Calculated properties

Ta₂LuYN₄ [P3̄m1], 1/1 superlattice | LDA | computed band gap Eg: 0.00 eV
B₂AsP [P4̄m2], 1/1 superlattice | PBEsol | volume: 12.5 Å^3/atom
ZrPtNiCd [F-43m] | PBEsol | enthalpy of formation: -0.53 eV/atom
strontium peroxide [C2/c] | r2SCAN | computed band gap Eg: 3.46 eV
Zn₂Sc₃Y₃N₂ [R3̄m], 2/2 superlattice | r2SCAN-L | DOS within ~0.4 eV of EF: 0.736 states/eV per atom
Mn2NiPdAl4 [Pmmm], 1 + 1 superlattice | PBEsol | net spin moment: 0.51 μ_B/atom
TaV5 [P-3m1] | r2SCAN | lattice parameter along the a axis: 4.302 Å | unit-cell parameter c: 5.298 Å | mass per unit volume: 8.522 g/cm^3 | mean nearest-neighbour (NN) spacing: 2.581 Å | mean bond length at the V site for 8-fold coordination: 2.636 Å
delafossite silver aluminate [R3̄m] | LDA (remark: doubtful: it includes the strain energy of another functional's geometry) | enthalpy of formation: -2.25 eV/atom